Simulation summary

BiY5Se4 (C2/m)
functional: r²SCAN+rVV10
mean Bader charge on yttrium atoms: 1.68 e
mean Bader charge on bismuth atoms: -1.74 e
mean Bader charge on selenium atoms: -1.67 e

Hf2ON2 (Cc)
functional: DFT-r2SCAN
density of states effective mass for electrons: 3.9 mₑ
N_C (300 K): 1.9e+20 cm^-3
CB1–CB2 separation: 0.23 eV
effective mass of holes: 1.7 mₑ
valence-band density-of-states effective mass: 4.1 mₑ
VB effective density of states at 300 K: 2.1e+20 cm^-3

Ru2CrV5 (I4/mmm)
functional: DFT-r2SCAN
density of states at the Fermi level: 0.39 per eV per atom

ordered LiGaTe1.5Se0.5 (C2)
functional: DFT-HSE06
calculated lowest direct bandgap: 2.70 eV
calculated SOC-corrected band gap: 2.42 eV
calculated smallest same-k valence-to-conduction gap with SOC: 2.48 eV

Sn2In3Sr2 (C2/m)
functional: DFT-r2SCAN
ε_2 at 3 eV excluding the intraband (Drude) term: 10
ε_2 at 5 eV excluding the intraband (Drude) term: 4.4

MgMnInS4 (Imma)
functional: DFT-r2SCAN
barycentre of the filled part of the S 3p band referenced to the Fermi energy: -3.03 eV

(NH4)2Zn5(HPO3)6·4H2O (P-1)
functional: r²SCAN with spin–orbit coupling
valence-band spin splitting: 0.00 meV
linear-in-k valence-band spin-splitting parameter: 0.00 eV Å
spin-splitting energy ΔE (CB): 0.00 meV
SOC-induced spin-splitting parameter α (conduction band): 0.00 eV Å

ordered Ta0.5Nb2.5Ru2 (C2/m)
functional: DFT-r2SCAN
incompressibility: 240 GPa

BeAgAsO4 (I-4)
functional: DFT-r2SCAN
m_n* parallel to the (001) plane: 0.41 mₑ
effective mass of electrons along the crystallographic c axis: 0.43 mₑ

potassium cobalt formate (C2/c)
functional: r²SCAN+U
hole effective mass at 5° from [101]: 3.0 mₑ
hole effective mass along [010]: 10 mₑ
hole effective mass at 20° from [10−1]: 20 mₑ

Y2PtAg (Pmc21)
functional: DFT-r2SCAN
density of states at the Fermi level: 0.59 per eV per atom

Ba2LaNbO6 (P21/c)
functional: DFT-r2SCAN
average volume of barium atoms by Bader partitioning: 23.7 Å3
average volume of lanthanum atoms by Bader partitioning: 17.8 Å3
average volume of niobium atoms by Bader partitioning: 8.9 Å3
average volume of oxygen atoms by Bader partitioning: 14.6 Å3

Pd4Tm3Ge4 (Immm)
functional: DFT-r2SCAN
mean Bader charge on thulium atoms: 1.66 e
mean Bader charge on palladium atoms: -0.70 e
mean Bader charge on germanium atoms: -0.55 e

bismuth titanium niobate (P21)
functional: DFT-r2SCAN
stiffness coefficient c11: 184 GPa
stiffness coefficient c12: 10.4 GPa
stiffness coefficient c13: 61.9 GPa
stiffness coefficient c22: 142 GPa
stiffness coefficient c23: 40.2 GPa
stiffness coefficient c33: 123 GPa

CoCaBN (P4/nmm)
functional: DFT-r2SCAN
wavelength of the dip in reflectivity: 670 nm
reflectance at the dip: 36 %

TaMnO3F (P-1)
functional: r²SCAN+U
3d-projected electron count per Mn site in the occupied bands: 5.1
mean energy of the filled manganese 3d states measured from the valence band edge: -2.38 eV
5d-projected electron count per Ta site in the occupied bands: 2.4
mean energy of the filled tantalum 5d states measured from the valence band edge: -4.83 eV
2p-projected electron count per O site in the occupied bands: 5.0
mean energy of the filled oxygen 2p states measured from the valence band edge: -3.59 eV

Cu8ZrMg3 (P3m1)
functional: DFT-r2SCAN
average volume of magnesium atoms by Bader partitioning: 6.1 Å3
average volume of zirconium atoms by Bader partitioning: 15.6 Å3
average volume of copper atoms by Bader partitioning: 17.0 Å3

Sn4Rh4La3 (Immm)
functional: DFT-r2SCAN
ε_2 at 0.5 eV excluding the intraband (Drude) term: 47
ε_2 at 0.75 eV excluding the intraband (Drude) term: 28
ε_2 at 1 eV excluding the intraband (Drude) term: 26
ε_2 at 1.25 eV excluding the intraband (Drude) term: 26
ε_2 at 1.5 eV excluding the intraband (Drude) term: 28
ε_2 at 2 eV excluding the intraband (Drude) term: 18

BaSrSeF2 (P4mm)
functional: DFT-HSE06
calculated band gap E_g: 3.5 eV

N2H10P2O8 (P21/c)
functional: r²SCAN+rVV10
2p-projected electron count per N site in the occupied bands: 3.8
mean energy of the filled nitrogen 2p states measured from the valence band edge: -6.99 eV
1s-projected electron count per H site in the occupied bands: 0.4
mean energy of the filled hydrogen 1s states measured from the valence band edge: -7.02 eV
3p-projected electron count per P site in the occupied bands: 1.1
mean energy of the filled phosphorus 3p states measured from the valence band edge: -4.85 eV

Sn2AlAu2 (Cmc21)
functional: DFT-r2SCAN
average volume of gold atoms by Bader partitioning: 29.4 Å3
average volume of aluminum atoms by Bader partitioning: 9.8 Å3
average volume of tin atoms by Bader partitioning: 25.6 Å3

PtCaP (I41md)
functional: DFT-r2SCAN
L* value: 72
CIELAB red-green coordinate a*: -7
color parameter b*: 5
C*: 8

ZnSc3N2 (P63/mmc)
functional: DFT-r2SCAN
stiffness coefficient c11: 264 GPa
stiffness coefficient c12: 84.9 GPa
stiffness coefficient c13: 53.8 GPa
stiffness coefficient c33: 219 GPa
stiffness coefficient c44: 36.7 GPa

V4WMn (P2/m)
functional: DFT-r2SCAN
V 3d PDOS at E_F (states/eV/V atom): 0.86
W 5d PDOS at E_F (states/eV/W atom): 0.33
Mn 3d PDOS at E_F (states/eV/Mn atom): 0.36

PdNa2Se2 (Immm)
functional: DFT-r2SCAN
energy above hull (E_hull): 14 meV/atom
cohesive energy per atom: 3.20 eV atom⁻¹
crystallographic density D_x: 4.63 g/cm3

AlP2O6F (C2/c)
functional: DFT-r2SCAN
Al-site V_zz: 3.41 ×10²¹ V/m²
Al quadrupolar asymmetry parameter η_Q: 0.09
absolute value of the nuclear quadrupole coupling constant of aluminum: 12.1 MHz
highest ν_NQR(Al): 3.62 MHz
P-site V_zz: -5.50 ×10²¹ V/m²
P quadrupolar asymmetry parameter η_Q: 1

PdHf4C2 (Cmcm)
functional: DFT-r2SCAN
bandwidth of hyperbolic dispersion: 0.00 eV
absorptive part ε_2 of the interband dielectric function averaged from 800 to 2500 nm: 32

VYbO3 (P-1)
functional: r²SCAN+U
optical dielectric constant (real part, 633 nm): 3.3
optical dielectric constant (imaginary part, 633 nm): 1.4

GaYGe2 (P4/mmm)
functional: DFT-r2SCAN
NN Ga–Ge separation: 3.01 angstrom
NN Y–Ge separation: 3.01 angstrom

ZnBa2SbO6 (Fm-3m)
functional: DFT-HSE06
calculated band gap E_g: 0.0 eV

Ga2SrTe4 (Cccm)
functional: r²SCAN+rVV10
Sr-site V_zz: 1.88 ×10²¹ V/m²
Sr quadrupolar asymmetry parameter η_Q: 0.61
absolute value of the nuclear quadrupole coupling constant of strontium: 13.8 MHz
highest ν_NQR(Sr): 2.24 MHz
Ga-site V_zz: -0.91 ×10²¹ V/m²
Ga quadrupolar asymmetry parameter η_Q: 0.62

Mo2NpLiO8 (C2), 237Np Mössbauer spectrum
functional: DFT-r2SCAN
isomer shift (IS) at the Np site relative to NpAl2: 27 mm/s